Li2Nb2Se3S (11-20) (P3m1), 3.4 Å film by HISS (remark: doubtful: it includes the strain energy of another functional's geometry) -> surface energy 1.05 J/m2
Y2Cu2Ga (0 1 0) (C2/c), 10.8 Å film by HSE (remark: doubtful: it includes the strain energy of another functional's geometry) -> surface energy 1.30 J/m2